DFT results

Within r²SCAN, zirconium incorporated on the copper sublattice (Zr_Cu) in SrCuO2 in Cmcm (1 in every 8 substituted) is found to have an a of 3.580 Å, a b of 16.32 Å, a length of lattice vector c of 4.002 Å, an average distance from the dopant site to its 4 nearest neighbors of 2.046 Å and a relative variation of the volume per atom of 2.165 %.

Within r²SCAN, the YRhPO (100) surface in P4/nmm (7.8 Å thick) is found to have an avg. NN distance r_NN of 2.218 Å, a separation of the film's two opposite outermost atomic planes of 6.079 Å and a minimum interatomic distance of 2.153 Å.

Within PBEsol, a neutral vacancy on the sulfur sublattice (V_S) (site 1 of 2) in a sheet of HfTiSnS6 (36-atom simulation cell) is found to have an E_vac − E_VBM of 6.17 eV.

Within r²SCAN, a neutral vacancy on the cadmium sublattice (V_Cd) (site 1 of 4) in MgCd2Te3 in Cm (36-atom simulation cell) is found to have a mean outward displacement of first-shell atoms from the defect site of -0.173 Å and a greatest distance moved by any host atom of 0.282 Å.

Within r²SCAN, La2NiN2 in I4/mmm (remark: doubtful: the average over energy may be far from the value at the Fermi level itself, and can even change the other way) is found to have a density of electronic states g(E) within roughly 0.4 eV on either side of the Fermi level of 0.384 states/eV per atom.

Within vdW-DF3-opt2, the Mg6Pt5Ag (001) surface in P2/m (20.5 Å thick) (remark: doubtful: it includes the strain energy of another functional's geometry) is found to have an E_surf of 1.36 J m⁻².

A sheet of ZrS2I2 in P-1 (2 layers) was studied in HSE06+D3, where its avg. NN distance r_NN equals 2.510 Å, its z_max − z_min of the atomic positions equals 11.04 Å and its mean interlayer d-spacing equals 7.097 Å.

the V5Ge (100) surface in Cmmm (10.3 Å thick) was studied in PBEsol, where its electron work function equals 4.92 eV.